First-principles data

crystal	symmetry	functional	result
Ca2Au2Sn	Immm	DFT (r2SCAN)	PDOS(E_F) of calcium 3d orbitals per eV per atom of Ca 0.23; PDOS(E_F) of gold 5d orbitals per eV per atom of Au 0.052; PDOS(E_F) of tin 5s orbitals per eV per atom of Sn 0.028; PDOS(E_F) of tin 5p orbitals per eV per atom of Sn 0.37
Au5GaSb	P4/mmm	DFT (r2SCAN)	ε″ (interband, 0.5 eV) 100; ε″ (interband, 0.75 eV) 78; ε″ (interband, 1 eV) 66; ε″ (interband, 1.25 eV) 37; ε″ (interband, 1.5 eV) 27; ε″ (interband, 2 eV) 14
CeZrV2O6	R3	r2SCAN+U	Bader partial charge averaged over Ce sites 2.10 e; Bader partial charge averaged over Zr sites 2.61 e; Bader partial charge averaged over V sites 1.75 e; Bader partial charge averaged over O sites -1.37 e
Ge4Te3S	P2/c	r2SCAN+rVV10	Bader partial charge averaged over Ge sites 0.53 e; Bader partial charge averaged over Te sites -0.42 e; Bader partial charge averaged over S sites -0.86 e